Simulation summary

| crystal | space group | theory | remark | result |
|---|---|---|---|---|
| half-Heusler BiCuMg | - | DFT (r2SCAN) | with spin-orbit coupling | energy above competing phases 44 meV/atom |
| ordered CdSe$_{0.875}$S$_{0.125}$ | F$\bar{4}$3m, cubic | DFT (r2SCAN) | - | formation energy -0.77 eV/atom |